LaIr2Ga2 (P4/nmm), neutral Ir vacancy (4-fold site), 30-atom cell by optPBE-vdW => mean density of states in a window of roughly ±0.4 eV centred on EF 0.585 states/eV per atom
TiFeNiAl (F-43m) by DFT-r2SCAN => mean density of states in a window of roughly ±0.4 eV centred on EF 0.442 states/eV per atom, spin polarisation of the electronic states near the Fermi level 53.41 %, maximum local spin moment 1.178 μB
WRuNi2 (I-4m2), substitutional iron on the ruthenium site (Fe_{Ru}), 1 in every 8 substituted by DFT-r2SCAN => mean density of states in a window of roughly ±0.4 eV centred on EF 0.896 states/eV per atom, spin polarisation of the electronic states near the Fermi level -7.55 %, cell spin magnetic moment 2.566 μB, maximum local spin moment 2.591 μB
Fe6BGe2 (P-62m), substitutional antimony on the germanium site (Sb_{Ge}), 1 in every 6 substituted by r2SCAN+rVV10 => mean density of states in a window of roughly ±0.4 eV centred on EF 0.463 states/eV per atom, spin polarisation of the electronic states near the Fermi level -59.39 %, cell spin magnetic moment 40.82 μB, maximum local spin moment 2.567 μB
Si3C2Ge (Pmn21) by GFN1-xTB (tight binding) => mean density of states in a window of roughly ±0.4 eV centred on EF 0.123 states/eV per atom
SrMg2Rh (R3m), substitutional zinc on the magnesium site (Zn_{Mg}) (site 1 of 2), 1 in every 16 substituted by optPBE-vdW => mean density of states in a window of roughly ±0.4 eV centred on EF 0.499 states/eV per atom
Ti3PtSi4 (Pm), neutral Ti-on-Pt antisite, 32-atom cell by AM05 => mean density of states in a window of roughly ±0.4 eV centred on EF 0.590 states/eV per atom
ZrSc3N4 (Pm-3m) by DFT-r2SCAN => mean density of states in a window of roughly ±0.4 eV centred on EF 0.145 states/eV per atom
ZrNi4In (F-43m), Co substituting for Ni, 1 in 16 by DFT-r2SCAN => mean density of states in a window of roughly ±0.4 eV centred on EF 0.819 states/eV per atom
V3SiC (Cmcm) by MS-B86bl => mean density of states in a window of roughly ±0.4 eV centred on EF 0.587 states/eV per atom
IrCoPbO6 (P312), neutral vacant oxygen site (Va_{O}), 27 atoms per supercell by r2SCAN+rVV10 => mean density of states in a window of roughly ±0.4 eV centred on EF 0.411 states/eV per atom, spin polarisation of the electronic states near the Fermi level -8.06 %, maximum local spin moment 0.792 μB
Ni6BSi2 (P31m), substitutional gallium on the silicon site (Ga_{Si}), 1 in every 6 substituted by DFT-r2SCAN => mean density of states in a window of roughly ±0.4 eV centred on EF 0.493 states/eV per atom
CuAl4 (I4/mmm), neutral oxygen interstitial (O_{i}), 25 atoms per supercell by DFT-r2SCAN (remark: doubtful: the k-mesh, or the interpolation on it, may be too coarse) => mean density of states in a window of roughly ±0.4 eV centred on EF 0.296 states/eV per atom
Ba2Pd4SnSb3 (C222) by DFT-HSE06 => mean density of states in a window of roughly ±0.4 eV centred on EF 0.426 states/eV per atom
Mg14AlSn (P312) by DFT-r2SCAN => mean density of states in a window of roughly ±0.4 eV centred on EF 0.414 states/eV per atom
BaSrAg2AsSb (Imm2) by DFT-PBEsol => mean density of states in a window of roughly ±0.4 eV centred on EF 0.152 states/eV per atom, mixing energy relative to Ba2Ag2AsSb and Sr2Ag2AsSb in the P-6m2 structure 6.679 meV per atom